Calculated properties

Compound  Case  Method  Remark  Rigid-layer shear mode frequency [cm⁻¹]  Wavenumber of the rigid-layer breathing mode [cm⁻¹]
two-layer GeI2 in parallel orientation (bottom layer AbC, top layer BcA)  sites lettered from the bottom, anions in capitals  optB86b-vdW  not checked against measurements  11.6  24.8
AbbA CbbC bilayer of GaSe-type In2SSe with an Se/Se interface, atomic planes S-In-In-Se-Se-In-In-S from the bottom  sites lettered from the bottom, anions in capitals  optB86b-vdW  not checked against measurements  13.9  23.6